Simulation summary

MoCrB<sub>4</sub> (R3m, rhombohedral) by r2SCAN -> net magnetic moment 0.00 μB/atom
SrAu<sub>4</sub>Cd<sub>2</sub> (I4/mmm, tetragonal) by r2SCAN -> net magnetic moment 0.00 μB/atom
Sc<sub>2</sub>RhIn<sub>8</sub> (P4/mmm, tetragonal) by r2SCAN -> net magnetic moment 0.00 μB/atom
Hg2NiPdS4 (C2/c) by r2SCAN+rVV10 -> net magnetic moment 0.00 μB/atom
Lu<sub>4</sub>Co<sub>4</sub>Al<sub>3</sub> (Pm, monoclinic) by r2SCAN -> net magnetic moment 0.00 μB/atom
La<sub>2</sub>LuYO<sub>6</sub> (P2<sub>1</sub>/c, monoclinic) by PBE -> net magnetic moment 0.00 μB/atom
Cs<sub>3</sub>KFeSe<sub>3</sub> (P31c, trigonal) by r2SCAN+rVV10 -> net magnetic moment 0.00 μB/atom
CuMnVO<sub>5</sub> (C2/c, monoclinic) by r2SCAN -> net magnetic moment 0.00 μB/atom
OsSbS (P2<sub>1</sub>/c, monoclinic) by PBE -> net magnetic moment 0.00 μB/atom
KLaF<sub>4</sub> (P4/mmm, tetragonal) by r2SCANh -> net magnetic moment 0.00 μB/atom
V2As (Pmmn) by r2SCAN -> net magnetic moment 0.00 μB/atom
NiNb3S6 (P6322) by PBE -> net magnetic moment 0.00 μB/atom
NaTi<sub>2</sub>Cd<sub>2</sub>C (P6<sub>3</sub>/mmc, hexagonal) by r2SCAN -> net magnetic moment 0.00 μB/atom
SbIBr₂Cl₈ (P1̄, #2) by r2SCAN+D4 -> net magnetic moment 0.00 μB/atom
ThPt<sub>2</sub>Cu (Pnma, orthorhombic) by r2SCAN -> net magnetic moment 0.00 μB/atom
AgSeO₃ (Pnma, #62) by r2SCAN -> net magnetic moment 0.20 μB/atom
CsAgCl<sub>2</sub> (Amm2, orthorhombic) by r2SCAN+rVV10 -> net magnetic moment 0.00 μB/atom
Ho2Au5 (C2/m) by PBE (remark: 4f moments left out) -> net magnetic moment 0.00 μB/atom
Fe<sub>3</sub>(PO<sub>4</sub>)<sub>2</sub>F<sub>2</sub> (C2, monoclinic) by r2SCAN+U -> net magnetic moment 0.00 μB/atom
ZnBe<sub>2</sub>N<sub>2</sub> (Imm2, orthorhombic) by r2SCAN -> net magnetic moment 0.00 μB/atom
Cs<sub>3</sub>AuSn<sub>4</sub> (Imm2, orthorhombic) by r2SCAN -> net magnetic moment 0.00 μB/atom
CuVN2 (I-42d) by r2SCAN+rVV10 -> net magnetic moment 0.00 μB/atom
Gd<sub>2</sub>OS<sub>2</sub> (P2<sub>1</sub>/c, monoclinic) by PBE -> net magnetic moment 0.00 μB/atom
MnRhGe (Pnma) by PBE -> net magnetic moment 1.21 μB/atom
BaSrZr<sub>2</sub>O<sub>6</sub> (Cmcm, orthorhombic) by r2SCAN -> net magnetic moment 0.00 μB/atom
MnFe2InO4(OH)4 (P21) by r2SCAN -> net magnetic moment 0.00 μB/atom
Ca<sub>3</sub>MnS<sub>4</sub> (Cmmm, orthorhombic) by r2SCAN -> net magnetic moment 0.00 μB/atom
MgZr2N (P63/mmc) by r2SCAN+rVV10 -> net magnetic moment 0.00 μB/atom
KLiSi<sub>2</sub>O<sub>5</sub> (Cm, monoclinic) by r2SCAN -> net magnetic moment 0.00 μB/atom
Cs<sub>3</sub>Au<sub>2</sub>F<sub>9</sub> (C2/m, monoclinic) by r2SCAN -> net magnetic moment 0.00 μB/atom
YFe4As2 (Pnnm) by r2SCAN -> net magnetic moment 1.50 μB/atom
Fe<sub>2</sub>VO<sub>4</sub> (Cm, monoclinic) by r2SCAN+U (remark: the magnetic order is undecided) -> net magnetic moment 0.29 μB/atom; vs lab value: Fe2VO4 (spinel, Fd-3m): saturation moment per atom = 0.109 μB (4 K)